{"compound": "Sn2PbSi", "space_group": "I-42d", "method": "DFT-PBEsol", "DOS within ~0.2 eV of EF [states/eV per atom]": 0.080}
{"compound": "VCo3Al2", "space_group": "P4/mmm", "system": "-2.4% uniaxial strain along [001]", "method": "hybrid DFT (HSE06)", "DOS within ~0.2 eV of EF [states/eV per atom]": 0.270, "spin polarization ratio near the Fermi energy [%]": 28.75, "largest atomic spin magnetic moment [μ_B]": 1.519}
{"compound": "NiAs-type AlAs", "space_group": "P63/mmc, No. 194", "system": "uniaxial strain ε = +1% along [0001]", "method": "hybrid DFT (HSE06)", "DOS within ~0.2 eV of EF [states/eV per atom]": 0.158, "mean Fermi speed [10⁵ m/s]": 7.130, "strain-induced change in total energy [meV/atom]": 0.745, "uniaxial stress (+ tensile, − compressive) [GPa]": 1.318}
{"compound": "AlTlBi2", "space_group": "I-42d, No. 122", "method": "DFT (r2SCAN)", "DOS within ~0.2 eV of EF [states/eV per atom]": 0.076}